First-principles data

Crystal	Space group	Theory	First moment of the normalized tantalum partial phonon density of states [1/cm]	First moment of the normalized silicon partial phonon density of states [1/cm]
ditantalum silicide	I4/mcm	r2SCAN	137	387